First-principles data

formula, space group, case, theory, work function [eV]
NbAs, P-6m2, "(10-10) surface, ending in Nb over As", r²SCAN, 3.95
(100) Pt5MgGe surface, P4/mmm, "outermost layer Pt3Ge, subsurface MgPt2", r²SCAN, 5.25
(111) Al2Nb3N surface, P4132, "outermost layer 3 Al, subsurface 3 Nb", r²SCAN, 4.32
(100) Sn4AlAg3Ba2 surface, P-4m2, "outermost layer BaAg2Sn2, subsurface BaAgAlSn2", r²SCAN, 3.68
TaV4W, F-43m, "(100) surface, ending in half a plane of V over W", r²SCAN, 3.68
IrIn3, Pnma, "(011) surface, ending in In over In and Ir", r²SCAN, 4.19
(001) AlPt2Ca2 surface, C2/c, "outermost layer Ca, subsurface 2 Pt", r²SCAN, 2.48
(111) Cr2AgS4 surface, Fd-3m, "outermost layer Cr, subsurface Ag", r²SCAN, 3.64
VCo2Ni, R-3m, "(0001) surface, ending in VNi3 over 3 Co", r²SCAN, 4.91
(111) inverse Heusler GaRhMn2 surface, -, "outermost layer Mn, subsurface Ga", r²SCAN, 3.30
(001) Sn8NiLa4 surface, Pmm2, "outermost layer Sn, subsurface La", r²SCAN, 3.59
(111) Pt2Sr surface, Fd-3m, "outermost layer Pt, subsurface Sr", r²SCAN, 3.41
(111) Rh5Eu2B4 surface, Fmmm, "outermost layer half a plane of Rh, subsurface Eu", r²SCAN, 3.16
(100) Ga2MgSc surface, P4/mmm, "outermost layer MgGa, subsurface ScGa", r²SCAN, 3.73
Hf3Pd4P3, Pnma, "(101) surface, ending in Pd (out of PdP) over Hf, Pd, P (out of PdP) and PdP", r²SCAN, 3.99
TmCo2B2C, I4/mmm, "(101) surface, ending in half a plane of Tm over Co", r²SCAN, 2.95
(112) AlGa4Au3La2 surface, P-4m2, "outermost layer AuGa, subsurface La2AuGa2Al", r²SCAN, 3.89
(011) Al6Zn2Pt surface, Immm, "outermost layer Al, subsurface Zn, Al and Al", r²SCAN, 4.45
(0001) PdCrP surface, P-62m, "outermost layer Pd3P2, subsurface Cr3P", r²SCAN, 4.93
(112) Ga7MgSr2 surface, P-4m2, "outermost layer 2 Ga, subsurface Sr2MgGa3", r²SCAN, 3.78
(0001) RhCrAs surface, P-62m, "outermost layer Rh3As2, subsurface Cr3As", r²SCAN, 5.02
(110) Heusler AlZrPd2 surface, -, "outermost layer AlZrPd2, subsurface AlZrPd2", r²SCAN, 3.89
(10-11) Ag5Ba surface, P6/mmm, "outermost layer Ag, subsurface BaAg2", r²SCAN, 3.29
(001) SnZn2La5 surface, I4/mcm, "outermost layer half a plane of Sn, subsurface 2 La", r²SCAN, 3.39